Simulation summary

1. vacant O site in low-density amorphous InGaZnO4 (mass density 5.24 g/cm³), 168-atom cell, configuration 3, Fermi energy at the conduction band edge, ½O2 reference: HSE06 (relaxed in HSE06) (remark: a learned potential made the glass; not checked against measurements; corrected for the glass's own relaxation) site-minimum formation energy, charge +2 2.00 eV